Calculated properties

Cd2Hg2S3Se (Pmm2) by DFT-HSE06 -> theoretical energy gap 1.03 eV
Au3VSe4 (P-43m) by DFT-HSE06 -> theoretical energy gap 1.25 eV
PbAl4Sb4S (R3m, No. 160), on the lattice of CdAl4Sb4S by TASK -> theoretical energy gap 1.57 eV
Cs5AuO2Se (P4/mmm) by GW (G0W0 from HSE06) -> theoretical energy gap 2.41 eV
GeAsSe (Pnna), -3% biaxial strain in the (001) plane by HSE06+D3(BJ) -> theoretical energy gap 2.58 eV
BaPt3 (R-3m), -4.5% uniaxial strain along [11-20] by DFT-HSE06 -> theoretical energy gap 0.00 eV
Ba2Ag5LaSe5S (Cm, No. 8), +1% biaxial strain in the (010) plane, other dimensions held by r2SCAN50 -> theoretical energy gap 4.43 eV
Cu2CaGeTe4 (I-42m), -2.4% biaxial strain in the (100) plane, other dimensions held by HSE03 -> theoretical energy gap 1.16 eV
V4WRu (Cmmm, No. 65), -3% biaxial strain in the (001) plane, other dimensions held by DFT-HSE06 -> theoretical energy gap 0.00 eV
Sc2S3 (R-3c), +1.6% biaxial strain in the (11-20) plane, other dimensions held by DFT (LDA) -> theoretical energy gap 1.37 eV; vs observed: unstrained Sc2S3 (Fddd): band gap = 2.8 eV
CdInAlSe3Te (P1, No. 1), +2.4% uniaxial strain along [100] by HISS -> theoretical energy gap 2.47 eV
RuCuGaAl (F-43m, No. 216), on the lattice of RuPdGaAl by HSE03 -> theoretical energy gap 0.00 eV
MgCdZn5Se7 (R3m) by DFT (LDA) -> theoretical energy gap 0.86 eV
BN (F-43m), -0.5% biaxial strain in the (111) plane by mTASK -> theoretical energy gap 5.58 eV; vs observed: unstrained BN (zincblende, F-43m): band gap = 6.4 eV (300 K)
PdSeO4 (C2/c, No. 15), +3.6% uniaxial strain along [100], other dimensions held by DFT-HSE06 -> theoretical energy gap 3.28 eV
CsSbCl6 (R-3, No. 148) by DFT-HSE06 -> theoretical energy gap 3.44 eV